Simulation summary

PET-OMAD-S (machine-learned potential) predicts that Mg3Cd2ZnTe6 (space group P-4m2) has a bulk elastic modulus of 38 GPa.
GGA-PBEsol gives SrMg6Al2 (space group P4/mmm) a bulk elastic modulus of 40 GPa.
SevenNet-0 (machine-learned potential) predicts that AuPd4NiSn2 (space group Amm2) has a bulk elastic modulus of 140 GPa.
HSE06 hybrid DFT predicts that EuPd2Si2 (space group P4/nmm) has a bulk elastic modulus of 106 GPa.
MACE-MPA-0 (machine-learned potential) gives MoMnRuZn (space group F-43m) a bulk elastic modulus of 196 GPa.
MACE-MPA-0 (machine-learned potential) predicts that Co2IrNi (space group P4/mmm) has a bulk elastic modulus of 230 GPa.
rev-vdW-DF2 gives OsO4 (osmium tetroxide) (space group I-42m) a bulk elastic modulus of 11 GPa.
PET-OMat-S (machine-learned potential) gives Al3Te2Se2 (space group C2/m) (lattice parameters set to Sc3Te2Se2 values) a bulk elastic modulus of 30 GPa.